InRhHf2 in P4/mmm was studied in r2SCAN, where its enthalpy of formation equals -0.52 eV atom⁻¹.

V2Bi3NaO10 in P1 was studied in r2SCAN, where its enthalpy of formation equals -2.01 eV atom⁻¹.

Within r2SCAN, Y3IrS2 in I4/mmm is found to have an enthalpy of formation of -1.76 eV atom⁻¹.

Within r2SCAN+rVV10, AcTl5Te4 in C2/m is found to have an enthalpy of formation of -0.70 eV atom⁻¹.

Pd7NbSb2 in I4/mmm was studied in r2SCAN, where its enthalpy of formation equals -0.38 eV atom⁻¹.

GaRh5Ca2P2 in P4/mbm was studied in r2SCAN, where its enthalpy of formation equals -0.86 eV atom⁻¹.

Within r2SCAN+rVV10, Ag2CsPS4 in I222 is found to have an enthalpy of formation of -0.58 eV atom⁻¹.

RuLiRb2Br6 in C2/m was studied in r2SCAN+rVV10, where its enthalpy of formation equals -1.33 eV atom⁻¹.

Within r2SCAN, Zr8Sc in I4/mmm is found to have an enthalpy of formation of 0.07 eV atom⁻¹.

Co3AuSb12 in R-3 was studied in r2SCAN+rVV10, where its enthalpy of formation equals -0.08 eV atom⁻¹.

PdIr2YB in P4/mmm was studied in r2SCAN, where its enthalpy of formation equals -0.73 eV atom⁻¹.

CuCsI2Cl6 in P-1 was studied in r2SCAN+rVV10, where its enthalpy of formation equals -0.83 eV atom⁻¹.

Within r2SCAN, Ba2Fe2As2N in C2/m is found to have an enthalpy of formation of -0.87 eV atom⁻¹.

Within r2SCAN, Ir2TiHfSr in I-4m2 is found to have an enthalpy of formation of -0.75 eV atom⁻¹.

Ca2OTe in P4/nmm was studied in r2SCAN, where its enthalpy of formation equals -2.54 eV atom⁻¹.

Within r2SCAN, Zr2Pd3Zn2 in C2/m is found to have an enthalpy of formation of -0.58 eV atom⁻¹.